Compound	Space group	Theory	Mean atomic volume [A^3/atom]
BaAg2SiO3Se	Cmm2	r²SCAN	17.9